With r²SCAN+rVV10, we obtain for a wurtzite Al0.67Sc0.33N(0001) film sandwiched between two Mo(110) electrodes under short-circuit boundary conditions (8 cation planes thick, ordered alloy with zigzag chains of the rarer cation, bcc Mo strained to fit the film, abrupt single-domain model, with Ru in place of the metal of the electrode's first plane at its top interface, at the bottom electrode) (remark: this method missed its lab check; an electrode reconstructed; includes any change in the interface's bonding) a change in the electron barrier on polarization switching (pointing away from the electrode minus toward it) of -0.30 eV and an effective screening length of -0.013 Å. With DFT-HSE06, we obtain for Ca_Ga-V_O in monoclinic gallium(III) oxide (charge 0, spin 1/2, on the O site with 3 Ga at a mean 1.91 Å and the Ga site with 6 O at a mean 2.00 Å, about C1 symmetry, nucleus: O with 3 Ga at 1.83 to 1.96 Å, 3.26 Å from the atom with the most spin) (remark: this charge is never the stable one) an isotropic ¹⁷O hyperfine coupling a of -12.5 MHz, an axial ¹⁷O hyperfine coupling b (A∥ = a + 2b) of -2.04 MHz, a quadrupole coupling eQVzz/h of ¹⁷O of 4.89 MHz, a field-gradient asymmetry η of 0.42, a net spin on the atom (in its Voronoi cell) of 0.024 electrons and a net s spin on the atom (in its PAW sphere) of 0.002 electrons. Calculations on the reaction Ir(MeCp)(chd)* → Ir(MeCp)* + chd* on Ir(211) precovered with 5.5 H per nm² (1.82 nm² cell, chd: 1,3-cyclohexadiene) with optB88-vdW//rev-vdW-DF2 (remark: the same calculation in rev-vdW-DF2 missed its lab check on clean surfaces' barriers) yield an energy of the transition state relative to the gas-phase reactant of -3.03 eV. With ωB97X-D3(BJ), we obtain for the gas-phase ligand exchange MoO2F2 + SiH2I2 → MoO2FI + SiH2FI an activation entropy at 298 K and 1 bar (from separated reactants, singlet path) of -173.9 J/(mol K) and a zero-point contribution to the activation enthalpy (from separated reactants, singlet path) of 3.0 kJ/mol. With r²SCAN+rVV10, we obtain for a 6-atom Re cluster on α-cristobalite SiO2(101) with 4.9 F per nm² (lowest heaped or upright form) a shortest Re-Re distance within the cluster of 2.40 Å, a shortest distance to a surface O atom of 2.30 Å, a net Bader charge on the cluster of 0.13 e, a net Hirshfeld spin moment on the cluster of 2.0 μB and an adhesion energy against the free cluster frozen in this shape (positive if bound) of 1.56 eV. Calculations on the reaction O-H* + Si3H8 → O-SiH2(SiH3)* + SiH4 (first ligand exchange) on hydroxylated monoclinic-phase HfO2(-111) at 2.3 terminal plus 2.3 bridging OH per nm² (1.31 nm² supercell) with r²SCAN+rVV10 yield a highest occupied level of the slab (before the step, relative to vacuum) of -7.02 eV, a lowest unoccupied level of the slab (before the step, relative to vacuum) of -2.18 eV, a change in the cell's outward dipole (at the transition state, from the surface before the step) of -0.24 e Å and a Hirshfeld charge of the reacting O atom (at the transition state) of -0.25 e. Calculations on a shorted Hf0.5Zr0.5O2-based FeCAP (Pca21 phase, (111) orientation) with Ir(111) electrodes (6 cation planes thick, ordered alloy, fcc Ir strained to fit the film, abrupt single-domain model, polarization counted from cubic fluorite, with 1/2 O removed and 1/2 N added for each outermost cation at its top interface, polarized toward the top interface) with LDA on r²SCAN+rVV10 geometries (remark: not checked against measurements; includes any change in the interface's reconstruction) yield an energy change from the stoichiometric interface (relative to O2 and N2 at 0 K, uncorrected) of 2.51 eV per O replaced. Calculations on the band of the antisymmetric N-H stretch of NH2 bonded to Si (one mode per cell) at the reacting site after the step NH3(g) → NH2* + H* (at the two atoms of one dimer (bare Si and bare Si)) on clean Si(001)-(2×1) surface (cell area 2.4 nm²) with r²SCAN+rVV10 (remark: not checked against measurements; the product may have lower forms) yield an infrared intensity (per cell, field normal to the surface) of 0.0 km/mol. Calculations on the H3PO4-facilitated rupture of the Si–N linkage SiF2-NH by H2O in a cyclic SiF2NH(SiH2NH)2 cluster model of silicon nitride under aqueous conditions (3 additional explicit water molecules, 1 M etchant, associative mechanism) with ωB97M-V/C-PCM//B3LYP-D4 (remark: this method missed its lab check) yield a Gibbs energy of the seventh intermediate relative to the separated reactants (adduct, 25 °C) of 26.9 kJ/mol, a Gibbs energy of the seventh transition state relative to the separated reactants (Si-N breaks, 25 °C) of 43.9 kJ/mol and a Gibbs energy of the product complex relative to the separated reactants (25 °C) of -25.4 kJ/mol. Calculations on Tc on Si's site in β-Si3N4 (space group P63/m) (net spin 1 μB at charge -2 and 0 μB at charge -3, in a metastable form at charge -2) with DFT-HSE06 (remark: one charge is never the lowest (negative U)) yield a mass-weighted displacement ΔQ between the charge states (-2/-3) of 1.81 amu^½ Å and a largest displacement of an atom between the charge states (-2/-3) of 0.15 Å. Calculations on an ordered monolayer of the thiol C10H5F17S (R-SH → RS* + ½ H2, R = 1H,1H,2H,2H-perfluorodecyl) on bare Ti(0001) surface (2.69 molecules/nm², 1 per cell) with r²SCAN+rVV10 on rev-vdW-DF2 geometries (remark: this kind of calculation missed its lab check; r2SCAN+rVV10's magnetism here may be an artefact; such changes were mostly too negative; without spin, though the layer may be magnetic) yield a change in work function on coating of -1.08 eV. With PBEsol on HSE06 geometries, we obtain for Mg on Ga's site next to P on N's site in wurtzite GaN (space group P63mc) (charge 0, spin 1/2, about C3v symmetry, nucleus: Ga with 4 N at 1.91 to 1.96 Å, 3.74 Å from the atom with the most spin, mean of 6 alike) a quadrupole coupling eQVzz/h of ⁶⁹Ga of -10.6 MHz and a net spin on the atom (in its Voronoi cell) of -0.001 electrons. Calculations on I-covered Ge(100) at 6.3 I atoms/nm², starting from the clean p(2×2) buckled-dimer surface (1.28 nm² surface cell) with r²SCAN+rVV10 yield a number of broken back bonds in the cell of 0. With DFT-PBEsol, we obtain for Ni substituting for Al at the Σ3 (112)[1-10] symmetric tilt grain boundary in RhAl with the CsCl structure (solute concentration at the boundary of 1 atom/0.87 nm²) (remark: not checked against measurements) a segregation energy from a substitutional site in bulk RhAl (negative if bound) (most stable site) of -0.26 eV. Calculations on Fe_Ti in rhombohedral BTO (space group R3m) with r²SCAN with HSE06 band edges (remark: such peaks were too low in GaN; this method missed its lab check on levels) yield an emission peak if radiative (electron capture at charge +1) of 1.47 eV. With rev-vdW-DF2//r²SCAN+rVV10, we obtain for the etch step *Al + *OH + HF(g) + NH3(g) → *Al-F + H2O(g) + NH3(g) (HF turning OH into H2O, with NH3 as the proton's relay) on OH-terminated a-Al2O3, 7.2 OH/nm² (1.11 nm² surface cell) (remark: not checked against measurements; a barrierless path may exist; one patch of a glass that a learned potential made; the surface is metastable, as it has a lower form) a reverse barrier (from an intermediate) of 0.41 eV. Calculations on gaseous BF(NH2)2 (name: diaminofluoroborane) with binary-encounter-Bethe (BEB) theory on Hartree-Fock orbitals with an ωB97M-V threshold (remark: this method missed its lab check) yield a peak total electron-impact ionization cross section of 7.35 Å². With PBEsol ΔSCF on r²SCAN+rVV10 geometries, we obtain for a surface Zn atom (bonded to 4 O; 2.6 Å below the adsorbate-free surface's top heavy atom) beside the adsorbed product of the step O-Si(OEt)3* + H2O → O-Si(OH)(OEt)2* + EtOH (earlier: Si(OEt)4 binds at O-H and loses OEt as EtOH) on am-InGaZnO4 with a surface OH concentration of 6.9 per nm² (at a coverage of 0.86/nm²) (remark: its lab check passed, but had no case like this; one small patch, and a learned potential made the glass; the surface is metastable, as it has a lower form; the product may have lower forms) a core-level Zn 2p3/2 binding-energy shift (relative to the substrate's own line) of 0.09 eV. Calculations on S(O)2(OH)(OOH) + SiH(SiH3)(OSiH3)2 → H2SO4 + Si(OH)(SiH3)(OSiH3)2 (in water) (in pure water, 1 M undissociated molecules, continuum solvation only) with LC-ωPBE-D3(BJ)/SMD//B3LYP-D4 (remark: checked against only a few measurements) yield a Gibbs energy of reaction at 25 °C of -474.7 kJ/mol. With G0W0@ωB97X-D3(BJ)//ωB97X-D3(BJ), we obtain for gaseous In(iPr-fmd)2 (name: bis(N,N'-diisopropylformamidinato)indium) (remark: not checked against measurements) a binding energy of occupied level 19 (counted from the highest, with levels of like energy grouped) of 16.3 eV, a binding energy of occupied level 20 (counted from the highest, with levels of like energy grouped) of 18.3 eV, a binding energy of occupied level 21 (counted from the highest, with levels of like energy grouped) of 18.5 eV, a binding energy of occupied level 22 (counted from the highest, with levels of like energy grouped) of 18.5 eV, a binding energy of occupied level 23 (counted from the highest, with levels of like energy grouped) of 19.9 eV and a binding energy of occupied level 24 (counted from the highest, with levels of like energy grouped) of 22.1 eV. Calculations on trilayer WSe2–MoSe2–WSe2 stacked AbA–BcB–CaC from the bottom up (stacking listed bottom to top, anions in uppercase, layers strained to a common in-plane lattice constant) with rev-vdW-DF2 (remark: not checked against measurements; sensitive to the choice of valence shells) yield an interlayer binding energy (per interface) of 22.54 meV/Å². Calculations on an In atom (neighbours O at 2.12, 2.13, 2.14, 2.15, 2.18 and 2.29 Å; nearest metal Zn at 3.09 Å) in amorphous indium-zinc oxide (5:1 In:Zn) (pristine structure from quench run 4) with LAK ΔSCF on r²SCAN geometries (remark: not checked against measurements; a learned potential made the glass) yield a core-level In 3d binding-energy shift (relative to its element's mean in the defect-free film) of -0.45 eV. Calculations on substitutionally Zr-doped MgZnO2 (Pmc21, 6.25% of Mg sites, 1.3×10²¹ cm⁻³) (ordered alloy, neutral dopants in a periodic supercell, undoped r2SCAN lattice parameters, without SOC) with LAK on r²SCAN geometries (remark: the same calculation in HSE06 missed its lab check) yield a rise of the absorption edge (undoped host with as many electrons in rigid bands) of 1.577 eV, an optical effective mass (undoped host with as many electrons in rigid bands) of 0.596 m_e and a unscreened plasma energy (undoped host with as many electrons in rigid bands) of 2.47 eV. With DFT-HSE06, we obtain for Gd_C in silicon carbodiimide nitride (Si2CN4) (space group Aea2) (remark: a charge may not be stable; the host's gap may be too narrow; not checked against measurements; 4f levels left out) a transition level above valence band (+2/+1) of 1.67 eV, a transition level below conduction band (+2/+1) of 4.12 eV, a transition level above valence band (+1/0) of 1.88 eV and a transition level below conduction band (+1/0) of 3.91 eV.